First-principles data

| Formula | Space group | System | Method | Remark | Result |
|---|---|---|---|---|---|
| bare Rh(111) | - | surface Rh atom (bonded to 9 Rh, and to 2 C of the adsorbate; 0.2 Å above the adsorbate-free surface's top heavy atom; one of 2 alike) beside reacted dicobalt hexacarbonyl tert-butylacetylene (split into C10H10Co2O4 (on Rh) and 2 × CO (on Rh)), coverage 1.01 per nm² | r²SCAN on r²SCAN+rVV10 geometries | other products may be lower | ground-state q_Bader(Rh) 0.12 e; atoms-in-molecules (AIM) charge on Rh with the core vacancy present and its charge counted -0.01 e; full span of initial-state Rh 3d5/2 XPS shifts within the set of like atoms (highest − lowest) 0.10 eV |
| an extra Rh atom in fluorosilicate glass (SiOF) with 7% F | - | charge 0, mean over cells | r2SCAN | the glass is a bond-switching model | Bader charge of Rh in the initial state of the migration 0.03 e; initial-state total magnetic moment for migration 1 μ_B; first-neighbor distance of Rh at the starting point of the migration path 1.99 angstrom; E_strain(IS) of the amorphous host, migration 4.11 eV |
| one Rh atom on suspended single-layer 1H-WS2 with one O substituting for S on the upper side | - | initial adsorption site, atom arriving from below | r²SCAN+rVV10 | - | Rh Bader charge 0.25 e; μ_Rh (Hirshfeld) 0.72 μ_B; total spin moment M_tot 1 μ_B; distance of closest approach between Rh and S atoms 2.25 angstrom; distance of closest approach between Rh and W atoms 2.74 angstrom |
| germanium (Ge) | - | substitutional Rh atom (Rh_Ge), at the measured lattice, charge +1, atom: Rh with 4 Ge at 2.37 to 2.38 Å, part of the defect | r2SCAN | - | Rh Bader charge q (ground state) -0.49 e |
| excess Rh atom in non-crystalline HfSiO4 | - | charge: +1, configurational average over supercells | r2SCAN | a learned potential made the glass | Bader charge of Rh in the initial state of the migration 0.73 e; initial-state total magnetic moment for migration 2 μ_B; first-neighbor distance of Rh at the starting point of the migration path 2.26 angstrom; E_strain(IS) of the amorphous host, migration 0.42 eV |
| copper dialuminide (CuAl2) | I4/mcm | vacancy-mediated Rh diffusion, replacing aluminum, with an aluminum-site vacancy as its partner | r2SCAN | - | Bader charge of Rh in the lowest-energy configuration -1.66 e; m_Rh, lowest-energy state 0.0 μ_B; defect relaxation volume in the ground state -8.4 Å³; closest Rh-Al contact in the lowest-energy structure 2.45 angstrom; closest Rh-Cu contact in the lowest-energy structure 2.73 angstrom |
| Cu | Fm-3m | cleavage through a sheet of Rh on Cu sites in the (111) plane, 4.52 Rh per nm² or 1 per 4 primitive cells of the plane, neutral cell, cut between atomic planes 2.06 Å apart, with Rh on the relaxed surface after cleaving | r2SCAN | - | net Bader charge of rhodium -0.41 e; shortest rhodium-copper distance 2.527 angstrom; vertical position of Rh with respect to the outermost host atom (positive outward) 0.00 angstrom |
| excess Rh atom in non-crystalline MoN | - | initially placed in the largest voids and relaxed, averaged over sites | r2SCAN | a learned potential made the glass | q_Bader(Rh) at the lowest-barrier saddle point 0.00 e; volume of the Bader basin of Rh at the easiest hop's saddle 16.0 Å³; atomic magnetic moment of Rh at the saddle of the minimum-barrier hop 0.0 μ_B; d_min(Rh–X), X = any atom, at the lowest-energy-barrier saddle point 2.06 angstrom |